Simulation summary

PBE run on Ge3SiO8 in P2/m finished: formation enthalpy = -1.8 eV per atom
PBEsol run on ilmenite-type LiTaO3, (0001) surface, thickness t = 14.5 Å finished: calculated band-gap energy = 4.4 eV; vs lab value: bulk LiTaO3 (R3c): band gap = 4.7 eV